Within HSE06+MBD (on r²SCAN+rVV10's structures), F20 O4 Si1 Te4 (space group #82) (scheme: MBD, parts: molecules) is found to have a crystal lattice energy calculated with HSE06 and the MBD van der Waals correction of 58.6 kJ/mol.